First-principles data

* Ni [Fm3̄m], in shear on (001) along [110], other stresses relaxed: DFT-PBEsol (remark: past the first instability in PBEsol) shortest Ni–Ni bond length at peak stress among bonds present in the unstrained crystal 2.36 Å, longest Ni–Ni bond length at peak stress (bonds as defined in the unstrained crystal) 2.71 Å